Si dangling bond back-bonded to two C and one O near the SiO2/3C-SiC(001) interface, 0.7 Å into the 3C-SiC from interface 1, total charge 0, reaction: Si• + H2 → Si-H + H by r²SCAN+rVV10 (remark: one path at one site in one model; the end is hardly a minimum; the same calculation in HSE06 missed its lab check) -> energy of the final state with respect to the neutral dangling bond plus free H2 0.81 eV